BaHfN2 (P4/nmm) by HSE06 hybrid DFT => complexity factor of the holes in HSE06 1.8, hole mass in HSE06, in the lightest direction 0.46 mₑ, hole mass in HSE06, in the heaviest direction 3.53 mₑ, least vertical distance from the holes' band to the next, near its edge, in HSE06 0.00 eV, assured complexity factor of the holes in HSE06 1.6, assured density-of-states mass of the holes in HSE06 0.79 mₑ
Ca3Ta4O12F2 (R-3m), (0001) surface plane by r2SCAN meta-GGA => surface energy 1.4 J/m2
Sr2ZrSnSi2O10 (P-1) by HSE06 hybrid DFT => electronic permittivity 3.18, lowest optical vibration at Γ 48 cm⁻¹, highest vibration at Γ, with the longitudinal shift 990 cm⁻¹
Ge2As2Te5 (R3m) by rev-vdW-DF2 => formation energy 0.0 eV/atom